DFT results

Within SevenNet-0 (machine-learned potential), Nb2BiTaLi4O12 (C2, no. 5) (remark: doubtful: the cell and its end members may not have kept one structure) is found to have an energy of mixing from Li2TaNbO6 and Li2BiNbO6 in the C2/m structure of 12.28 meV/atom.